DFT results

* Li$_{2}$PbRh$_{2}$O$_{6}$ (space group #12): r2SCAN with spin–orbit coupling valence spin splitting 0.00 meV, valence spin splitting coefficient α 0.00 eV Å, conduction spin splitting 0.00 meV, conduction spin splitting coefficient α 0.00 eV Å
* Na$_{2}$BeSnCl$_{6}$ (space group #146): r2SCAN with spin–orbit coupling valence spin splitting 3 meV, conduction spin splitting 50 meV, conduction spin splitting coefficient α 0.25 eV Å
* (H3O)2SnCl6·8H2O (space group P21/c): r2SCAN with spin–orbit coupling valence spin splitting 0.00 meV, valence spin splitting coefficient α 0.00 eV Å, conduction spin splitting 0.00 meV, conduction spin splitting coefficient α 0.00 eV Å
* Cs$_{2}$CeBr$_{2}$Cl$_{4}$ (space group #139): r2SCAN with spin–orbit coupling valence spin splitting 0.00 meV, valence spin splitting coefficient α 0.00 eV Å, conduction spin splitting 0.00 meV, conduction spin splitting coefficient α 0.00 eV Å
* RbIn$_{2}$AcCl$_{6}$ (space group #146): r2SCAN with spin–orbit coupling valence spin splitting 6 meV, conduction spin splitting 65 meV, conduction spin splitting coefficient α 0.34 eV Å
* Ba$_{5}$Al$_{2}$Se$_{8}$ (space group #64): r2SCAN with spin–orbit coupling valence spin splitting 0.00 meV, valence spin splitting coefficient α 0.00 eV Å, conduction spin splitting 0.00 meV, conduction spin splitting coefficient α 0.00 eV Å
* Ca$_{4}$PSe$_{2}$Br (space group #10): r2SCAN with spin–orbit coupling valence spin splitting 0.00 meV, valence spin splitting coefficient α 0.00 eV Å, conduction spin splitting 0.00 meV, conduction spin splitting coefficient α 0.00 eV Å
* C$_{12}$H$_{17}$PS$_{3}$ (space group #4): r2SCAN with spin–orbit coupling valence spin splitting 3 meV, conduction spin splitting 0.00 meV
* LiBSe2 (space group I-42d): r2SCAN with spin–orbit coupling valence spin splitting 11 meV, valence spin splitting coefficient α 0.31 eV Å, conduction spin splitting 0.00 meV
* Na$_{5}$Y$_{4}$Si$_{4}$O$_{16}$F (space group #82): r2SCAN with spin–orbit coupling valence spin splitting 0.00 meV, conduction spin splitting 0.00 meV
* CdI2-type NiO$_{2}$: r2SCAN with spin–orbit coupling valence spin splitting 0.00 meV, valence spin splitting coefficient α 0.00 eV Å, conduction spin splitting 0.00 meV, conduction spin splitting coefficient α 0.00 eV Å
* Tl2InSbBr6 (space group R3): r2SCAN with spin–orbit coupling valence spin splitting 20 meV, valence spin splitting coefficient α 0.32 eV Å, conduction spin splitting 260 meV, conduction spin splitting coefficient α 1.2 eV Å